Compound	Symmetry	System	Method	Remark	Volume [Å³/atom]
rhombohedral CoRuSi₄	R3̄m	-	PET-OMat-S (machine-learned potential)	-	14.1
rhombohedral NiMo₃Zr₂	R3̄m	-	EAM (force field)	doubtful: it relaxed to a cell whose proportions differ from the given one's by over 8%	17.3
Sc5AgAu4	P4/mmm	-	PBEsol	-	19.0
monoclinic Ta₂Se₃	P2₁/m	-	PET-OMAD-S (machine-learned potential)	-	19.4
hexagonal CuTmGe	P6₃mc	-	SevenNet-0 (machine-learned potential)	-	18.3
rhombohedral AlCo₃Ag₃	R3m	-	SevenNet-l3i5 (machine-learned potential)	-	14.5
trigonal Ge₂HgS₂Te	P3̄m1	at a pressure of 4.5 GPa	r2SCAN	-	21.0
tetragonal Pt₄YCa₃	I4/mmm	-1.5% [001] uniaxial strain	PBEsol	-	20.2